Computed values

formula; symmetry; system; functional; result
orthorhombic S1 Se3 Sr4; Pmmm; -; DFT-PBEsol; volume 29.0 Å³ per atom
tetragonal Cl4 Rb3 Tl1; I4/mmm; -; DFT-r2SCAN; "average high-frequency dielectric constant 2.650; long-wavelength index of refraction (isotropic average) 1.628; birefringence (n_e − n_o) -0.021"
orthorhombic As1 La2 Se1; Pmmn; -; DFT-r2SCAN; E_f -2.12 eV per atom
tetragonal B1 In2 P3; I-4m2; -; DFT-r2SCAN; E_f -0.04 eV per atom
orthorhombic Ir1 Si1 Y2; Amm2; -; DFT-r2SCAN; "cell length a 3.935 Å; length of lattice vector b 4.200 Å; cell length c 10.64 Å; crystal density 7.516 g/cm3; average nearest-neighbor distance 2.722 Å"
tetragonal In1 Pd1 Zr2; P4/mmm; -; DFT-PBEsol; volume 19.5 Å³ per atom
orthorhombic O4 Sc2 Sr1; Ama2; +1% biaxial strain in the (010) plane; DFT-r2SCAN; "elastic strain energy 1.062 meV/atom; average in-plane normal stress (+ tensile, − compressive) 0.996 GPa"
tetragonal Bi2 Br1 O4 Tm1; P4/mmm; +1.5% biaxial strain in the (001) plane; DFT-HSE06; "average DOS within approximately ±0.2 eV of the Fermi level 0.399 states/eV per atom; spin polarization P close to the Fermi level -100 %; maximum site-projected spin moment 1.946 μB"